We ran r²SCAN+SOC on Sr6GeN2 (C2/m) and found that its density of states within about 0.2 eV of the Fermi level is 0.515 states/eV per atom.
We ran vdW-DF3-opt2 on a (110)-oriented surface of Mo3Cr (P4/mmm, #123) (d_slab = 6.5 Å) (remark: doubtful) and found that its density of states within about 0.2 eV of the Fermi level is 0.945 states/eV per atom.
We ran DFT (r2SCAN) on a (110)-oriented surface of ZrV2Ru3 (P4/mmm, #123) (d_slab = 4.2 Å) and found that its density of states within about 0.2 eV of the Fermi level is 0.811 states/eV per atom.
When a freestanding sheet of TaSn3S4Se4 (Pm, #6) (3L) is calculated with N12 (remark: doubtful), the density of states within about 0.2 eV of the Fermi level is 0.237 states/eV per atom.
When a (100)-oriented surface of AuAg8 (I4/mmm, #139) (d_slab = 17.2 Å) is calculated with hybrid DFT (HSE06), the density of states within about 0.2 eV of the Fermi level is 0.283 states/eV per atom.
When a (110)-oriented surface of Sc4NiCu3 (P4/mmm, #123) (d_slab = 11.2 Å) is calculated with HISS, the density of states within about 0.2 eV of the Fermi level is 0.579 states/eV per atom.
When a (110) thin film of NiAu2Zn (~8 Å thick) is calculated with DFT (PBEsol), the density of states within about 0.2 eV of the Fermi level is 0.489 states/eV per atom.
When the (11-20) surface of La3P2S (P-3m1) (4.2 Å film) is calculated with DFT (PBEsol), the density of states within about 0.2 eV of the Fermi level is 0.388 states/eV per atom.